Simulation summary

We ran BEEF-vdW on Rh₄Co₅Ni in P-6m2 (+3% uniaxial strain parallel to [11-20]) and found that its net magnetization is 1.07 μB/atom.